DFT results

bare amorphous InGaZnO4, Cl atom (bonded to Hf, and to Zn of the surface) of intact adsorbed HfCl4, coverage 0.86 per nm² | r²SCAN ΔSCF on r²SCAN+rVV10 geometries (remark: not checked against measurements; one small patch, and a learned potential made the glass) | core-level Cl 2p3/2 binding-energy shift (relative to Cl bonded to Hf in gaseous HfCl4) -1.13 eV | initial-state part of the Cl 2p3/2 shift (relative to Cl bonded to Hf in gaseous HfCl4) 0.13 eV | final-state (screening) part of the Cl 2p3/2 shift (relative to Cl bonded to Hf in gaseous HfCl4) -1.26 eV
AlN(0001) slab with three F adatoms per four first-layer Al atoms, Cl atom (bonded to Al of the surface; accepting an H bond from F) of reacted HCl (split into Cl (on Al) and H (on F)), adsorbate coverage of 1.00 per nm² | r²SCAN ΔSCF on r²SCAN+rVV10 geometries (remark: not checked against measurements; the slab has an unscreened polarization field; other products may be lower) | core-level Cl 2p3/2 binding-energy shift (relative to Cl bonded to H in gaseous HCl) -1.72 eV | initial-state part of the Cl 2p3/2 shift (relative to Cl bonded to H in gaseous HCl) 0.55 eV | final-state (screening) part of the Cl 2p3/2 shift (relative to Cl bonded to H in gaseous HCl) -2.27 eV
bare Rh(111), Cl atom (bonded to Mo) of intact adsorbed MoO2Cl2, coverage 1.01 per nm² | r²SCAN ΔSCF on r²SCAN+rVV10 geometries (remark: not checked against measurements; at best metastable, as a reacted form is lower; a charge-transfer final state, so the main line may lie higher) | core-level Cl 2p3/2 binding-energy shift (relative to Cl bonded to Mo in gaseous MoO2Cl2, after adding the adsorbate-free surface's work function) -3.80 eV | final-state (screening) part of the Cl 2p3/2 shift (relative to Cl bonded to Mo in gaseous MoO2Cl2, after adding the adsorbate-free surface's work function) -2.38 eV
O(2×2)/Ru(0001) surface with hcp-site O at 1/4 ML coverage, Cl atom (bonded to Si, and to Ru of the surface) of intact adsorbed SiH2Cl2, adsorbate coverage of 0.99 per nm² | r²SCAN ΔSCF on r²SCAN+rVV10 geometries (remark: not checked against measurements; at best metastable, as a reacted form is lower) | core-level Cl 2p3/2 binding-energy shift (relative to Cl bonded to Si in gaseous SiH2Cl2, after adding the adsorbate-free surface's work function) -1.25 eV | initial-state part of the Cl 2p3/2 shift (relative to Cl bonded to Si in gaseous SiH2Cl2, after adding the adsorbate-free surface's work function) 1.35 eV | final-state (screening) part of the Cl 2p3/2 shift (relative to Cl bonded to Si in gaseous SiH2Cl2, after adding the adsorbate-free surface's work function) -2.60 eV
amorphous SiO2 surface with OH at an areal density of 4.1 nm⁻², Cl atom (bonded to In; one of 2 alike) of intact adsorbed InCl3, adsorbate coverage of 0.69 per nm² | PBEsol ΔSCF on r²SCAN+rVV10 geometries (remark: not checked against measurements; one small patch, and a learned potential made the glass; the surface is metastable, as it has a lower form) | core-level Cl 2p3/2 binding-energy shift (relative to Cl bonded to In in gaseous InCl3) -1.30 eV
0.5 ML O(3-fold hollow)/Mo(110)-(2×1), Cl atom (bonded to 3 Mo of the surface) of the adsorbed product of the step TiCl4 → TiCl3* + Cl*, adsorbate coverage of 0.89 per nm² | r²SCAN ΔSCF on r²SCAN+rVV10 geometries (remark: not checked against measurements; the product may have lower forms) | core-level Cl 2p3/2 binding-energy shift (relative to Cl bonded to Ti in gaseous TiCl4, after adding the adsorbate-free surface's work function) -2.10 eV | initial-state part of the Cl 2p3/2 shift (relative to Cl bonded to Ti in gaseous TiCl4, after adding the adsorbate-free surface's work function) 0.52 eV | final-state (screening) part of the Cl 2p3/2 shift (relative to Cl bonded to Ti in gaseous TiCl4, after adding the adsorbate-free surface's work function) -2.62 eV
clean β-Si3N4(0001) slab, Cl atom (bonded to Si) of intact adsorbed SiCl4, adsorbate coverage of 0.67 per nm² | HSE06 ΔSCF on r²SCAN+rVV10 geometries (remark: not checked against measurements; the surface is metastable, as it has a lower form; at best metastable, as a reacted form is lower; less sure, as electrons probably drifted into a level that the hole pulls down) | core-level Cl 2p3/2 binding-energy shift (relative to Cl bonded to Si in gaseous SiCl4) -0.80 eV
adsorbate-free Ge(100) with buckled Ge-Ge dimers in a p(2×2) arrangement, Cl atom (bonded to Ge of the surface) of the adsorbed product of the step MoO2Cl2 → MoO2Cl* + Cl*, adsorbate coverage of 0.78 per nm² | PBEsol ΔSCF on r²SCAN+rVV10 geometries (remark: not checked against measurements; the product may have lower forms) | core-level Cl 2p3/2 binding-energy shift (relative to Cl bonded to Mo in gaseous MoO2Cl2) -3.58 eV
amorphous HfO2 with 6.7 OH per nm², Cl atom (bonded to Al, and to Hf of the surface) of intact adsorbed AlCl3, coverage 0.84 per nm² | PBEsol ΔSCF on r²SCAN+rVV10 geometries (remark: not checked against measurements; one small patch, and a learned potential made the glass; a bond of the surface opens) | core-level Cl 2p3/2 binding-energy shift (relative to Cl bonded to Al in gaseous AlCl3) -2.72 eV
Si(100)(2×1) with 0.5 ML NH2 and 0.5 ML H paired on each dimer, with NH2 confined to one side of the row, Cl atom (in Cl3Hf; bonded to Hf; one of 3 alike) of the adsorbed product of the step N-H* + HfCl4 → N-HfCl3* + HCl, adsorbate coverage of 0.85 per nm² | PBEsol ΔSCF on r²SCAN+rVV10 geometries (remark: not checked against measurements; the product may have lower forms) | core-level Cl 2p3/2 binding-energy shift (relative to Cl bonded to Hf in gaseous HfCl4) -3.54 eV
bare Cu(111), Cl atom (bonded to Si, and to Cu of the surface) of intact adsorbed SiMe3Cl, coverage 1.14 per nm² | RPBE ΔSCF on r²SCAN+rVV10 geometries (remark: not checked against measurements; the hole is probably overscreened in this small cell) | core-level Cl 2p3/2 binding-energy shift (relative to Cl bonded to Si in gaseous SiMe3Cl, after adding the adsorbate-free surface's work function) -0.95 eV
bare amorphous Al2O3, Cl atom (bonded to Hf; Cl-Hf 2.36 Å) of intact adsorbed HfCl4, coverage 0.90 per nm² | HSE06 ΔSCF on r²SCAN+rVV10 geometries (remark: not checked against measurements; one small patch, and a learned potential made the glass; at best metastable, as a reacted form is lower) | core-level Cl 2p3/2 binding-energy shift (relative to Cl bonded to Hf in gaseous HfCl4) -1.44 eV
bare NiSi(010), in the setting Pnma, whose b is the shortest axis, Cl atom (in Cl2HSi; bonded to Si) of reacted SiHCl3 (split into Cl2HSi (on Ni and Si) and Cl (on Si)), coverage 0.89 per nm² | RPBE ΔSCF on r²SCAN+rVV10 geometries (remark: not checked against measurements; the thin slab distorts; the surface is metastable, as it has a lower form; other products may be lower) | core-level Cl 2p3/2 binding-energy shift (relative to Cl bonded to Si in gaseous SiHCl3, after adding the adsorbate-free surface's work function) -2.48 eV
bare Co(0001), Cl atom (in Cl3Hf; bonded to Hf, and to Co of the surface) of the adsorbed product of the step HfCl4 → HfCl3* + Cl*, coverage 1.19 per nm² | r²SCAN ΔSCF on r²SCAN+rVV10 geometries (remark: not checked against measurements; the product may have lower forms) | core-level Cl 2p3/2 binding-energy shift (relative to Cl bonded to Hf in gaseous HfCl4, after adding the adsorbate-free surface's work function) -2.22 eV | initial-state part of the Cl 2p3/2 shift (relative to Cl bonded to Hf in gaseous HfCl4, after adding the adsorbate-free surface's work function) 0.24 eV | final-state (screening) part of the Cl 2p3/2 shift (relative to Cl bonded to Hf in gaseous HfCl4, after adding the adsorbate-free surface's work function) -2.46 eV
Ir(111)-(2×2)-O (θ = 1/4, fcc sites), Cl atom (in ClSi; bonded to Si) of reacted SiH3Cl (split into ClSi (on Ir and O), 2 × H (on Ir) and OH (with O from the slab, with no bond to the surface)), adsorbate coverage of 0.98 per nm² | RPBE ΔSCF on r²SCAN+rVV10 geometries (remark: not checked against measurements; other products may be lower) | core-level Cl 2p3/2 binding-energy shift (relative to Cl bonded to Si in gaseous SiH3Cl, after adding the adsorbate-free surface's work function) -1.95 eV
clean TiN(100) surface, Cl atom (bonded to Ti of the surface) of the adsorbed product of the step SiMe3Cl → SiMe3* + Cl*, adsorbate coverage of 0.86 per nm² | PBEsol ΔSCF on r²SCAN+rVV10 geometries (remark: not checked against measurements; the product may have lower forms) | core-level Cl 2p3/2 binding-energy shift (relative to Cl bonded to Si in gaseous SiMe3Cl, after adding the adsorbate-free surface's work function) -4.24 eV